Simulation summary

tetragonal Ag16Mg7PtSi8Se32 (P-42m, tetragonal); HSEsol; calculated band gap Eg 1.03 eV
monoclinic La6O8(O2) (C2/m, monoclinic); r²SCAN; calculated density 6.32 g/cc; decomposition energy (negative if stable) 23 meV atom⁻¹; cohesive energy of the solid 6.71 eV/atom
orthorhombic PbCd2O4 (Pbam, orthorhombic); HSE; calculated Eg (direct) 1.27 eV
hexagonal Ta3B2C2 (P6_3/mmc, hexagonal); r²SCAN; magnetization M 0.00 μB/atom